First-principles data

| Crystal | Case | Method | Remark | Result |
|---|---|---|---|---|
| atomic oxygen on the bare Al(111) surface | adsorbate loading of 0.91 per nm² | vdW-DF2 | the same calculation in r2SCAN+rVV10 missed its lab check | adsorbate binding energy Eb (more negative = stronger binding) -7.43 eV; binding energy relative to ½ O2 (negative = more stable than ½ O2) -4.73 eV |
| SiH4 adsorbate on a clean InAs(110) substrate | not dissociated, surface concentration 0.64E14 cm-2 | r2SCAN+rVV10 | this method missed its lab check | adsorbate binding energy Eb (more negative = stronger binding) -0.33 eV |
| acetylacetone (enol) adsorbed on amorphous HfO2 with 6.7 OH per nm² | coverage 0.84 per nm², intact | RPA@PBEsol//r2SCAN+rVV10 | not checked against measurements; one small patch, and a learned potential made the glass | adsorbate binding energy Eb (more negative = stronger binding) -1.17 eV |
| H2O2 adsorbed on Ir(111) | - | optB88-vdW//rev-vdW-DF2 | the same calculation in rev-vdW-DF2 missed its lab check | adsorption energy ΔE_ads (exothermic negative) -0.66 eV; ΔEf [H2O(g)/H2(g) reference] 2.73 eV |
| SiClI3 adsorbed on Ni/Si-terminated NiSi(111) | - | RPBE//rev-vdW-DF2 | the same calculation in rev-vdW-DF2 missed its lab check | adsorption energy ΔE_ads (exothermic negative) 0.30 eV; E_form using HCl, SiH4, HI and H2 gases as references -2.10 eV |
| MoOCl4 adsorbed on amorphous SiO2 with 4.1 Si-CH3 per nm² | coverage 0.69 per nm², intact | CCSD(T)-corrected RPA+rSE//r2SCAN+rVV10 | not checked against measurements; one small patch, and a learned potential made the glass | adsorbate binding energy Eb (more negative = stronger binding) -0.54 eV |
| adsorbed atomic Cl on (2×1) Si(100) in which every dimer has one NH2 at one end and one H at the other, the NH2 ends all on the same side of the row | adsorbate loading of 0.85 per nm² | r2SCAN+rVV10 | not checked against measurements; a self-trapped state could be lower; the gap nearly closes, so it's sensitive to the cell and method; a bond of the surface opens | adsorbate binding energy Eb (more negative = stronger binding) -2.28 eV; binding energy relative to ½ Cl2 (negative = more stable than ½ Cl2) -0.97 eV |
| cyclo[CH2CH2CH2CHCH] adsorbed on Ni-terminated δ-Ni2Si(100) (axes b < a < c) | - | optB88-vdW//rev-vdW-DF2 | the same calculation in rev-vdW-DF2 missed its lab check | adsorption energy ΔE_ads (exothermic negative) -1.56 eV; ΔEf [CH4(g)/H2(g) reference] 3.24 eV |
| tBuCOOH adsorbed on TiN(111), with a full layer of O in the places of the next N, and H on one O in three | not dissociated, surface concentration 1.08E14 cm-2 | r2SCAN+rVV10 | not checked against measurements; an idealized termination | adsorbate binding energy Eb (more negative = stronger binding) -1.14 eV |
| SiCl3N(CH3)2* on ScSi(010) (Sc/Si termination, cell with c < a < b) | - | r2SCAN+rVV10//rev-vdW-DF2 | the same calculation in rev-vdW-DF2 missed its lab check; some starts fell apart, so it may be short-lived | adsorption energy ΔE_ads (exothermic negative) -1.00 eV; formation energy against CH4(g), NH3(g), SiH4(g), HCl(g) and H2(g) -2.00 eV |
| SiCl4 adsorbed on Ge(100)-(2×1), with one Cl on each dimer atom | coverage 0.78 per nm², intact | RPBE-D3//r2SCAN+rVV10 | not checked against measurements | adsorbate binding energy Eb (more negative = stronger binding) -0.25 eV |
| HF* on Ru(0001) | - | optB88-vdW//rev-vdW-DF2 | the same calculation in rev-vdW-DF2 missed its lab check | adsorption energy ΔE_ads (exothermic negative) -0.23 eV |
| adsorbed AlF3 on Al/Ni-terminated NiAl(110) | - | RPBE//rev-vdW-DF2 | the same calculation in rev-vdW-DF2 missed its lab check | adsorption energy ΔE_ads (exothermic negative) -1.21 eV; E_form (ref. Al(s), HF(g), H2(g)) -4.73 eV |
| SiH3N(CH3)2 on Ru/Si-terminated RuSi(110) (CsCl prototype) | - | RPBE//rev-vdW-DF2 | the same calculation in rev-vdW-DF2 missed its lab check | adsorption energy ΔE_ads (exothermic negative) -0.89 eV; E_form using CH4, NH3, SiH4 and H2 gases as references 1.25 eV |
| CF2 on hydroxylated anatase TiO2(001) with 4.7 terminal OH per nm² | not dissociated, surface concentration 0.78E14 cm-2 | r2SCAN+rVV10 | not checked against measurements; the gap nearly closes, so it's sensitive to the cell and method; the real surface's reconstruction is left out; a bond of the surface opens | adsorbate binding energy Eb (more negative = stronger binding) -1.55 eV |
| MeOH adsorbed on fluorinated α-Al2O3(0001), with 15.3 bridging F per nm² | coverage 0.73 per nm², intact | HSE06-D3//r2SCAN+rVV10 | not checked against measurements | adsorbate binding energy Eb (more negative = stronger binding) -0.23 eV |
| ZnEt2 adsorbed on β-Si3N4(0001) with 6.0 NH2 and 6.0 NH per nm² | not dissociated, surface concentration 0.67E14 cm-2 | rev-vdW-DF2//r2SCAN+rVV10 | not checked against measurements | adsorbate binding energy Eb (more negative = stronger binding) -0.52 eV |
| adsorbed NH3 on Si-terminated TaSi2(10-12) | - | r2SCAN+rVV10//rev-vdW-DF2 | the same calculation in rev-vdW-DF2 missed its lab check | adsorption energy ΔE_ads (exothermic negative) -0.98 eV |
| OH on a GaN(0001) slab with NH2 on three out of four top Ga atoms and NH3 on the others | not dissociated, surface concentration 0.95E14 cm-2 | r2SCAN+rVV10 | not checked against measurements; the slab has an unscreened polarization field; at best metastable, as a reacted form is lower in r2SCAN+rVV10 | adsorbate binding energy Eb (more negative = stronger binding) -0.62 eV |
| HfCp(NMe2)3 adsorbed on a free monolayer of MoS2 | not dissociated, surface concentration 0.72E14 cm-2 | RPBE-D3//r2SCAN+rVV10 | not checked against measurements | adsorbate binding energy Eb (more negative = stronger binding) -0.84 eV |
| Al(CH3CH(CH2)CH3)2(hfac) adsorbed on Al-terminated θ-CuAl2(001) | hfac: hexafluoroacetylacetonate | r2SCAN+rVV10//rev-vdW-DF2 | the same calculation in rev-vdW-DF2 missed its lab check | adsorption energy ΔE_ads (exothermic negative) -2.76 eV; formation energy E_f with respect to solid aluminum and gaseous CH4, H2O, HF and H2 11.60 eV |
| freestanding MoSe2 monolayer with adsorbed HfCl4 | not dissociated, surface concentration 0.66E14 cm-2 | RPBE-D3//r2SCAN+rVV10 | not checked against measurements | adsorbate binding energy Eb (more negative = stronger binding) -0.52 eV |
| InCl3 adsorbed on hydroxylated wurtzite ZnO(0001), with 5.6 bridging OH per nm² | coverage 0.92 per nm², intact | ωB97M-V//r2SCAN+rVV10 | not checked against measurements; the slab has an unscreened polarization field; counts from the monomer, though the vapour can be largely dimers; a bond of the surface opens | adsorbate binding energy Eb (more negative = stronger binding) -3.61 eV |
| SiH3Cl on Si-terminated tetragonal MoSi2(112) with 16.9 preadsorbed Si atoms/nm² | slab cell with a surface area of 1.24 nm² | r2SCAN+rVV10//rev-vdW-DF2 | the same calculation in rev-vdW-DF2 missed its lab check on clean surfaces; the surface itself rearranges; the layer rearranges into a lower form than its reference; the layer has a lower arrangement that the search missed | adsorption energy ΔE_ads (exothermic negative) -0.40 eV; shift in adsorption energy vs. the clean surface (positive if weaker) -0.05 eV |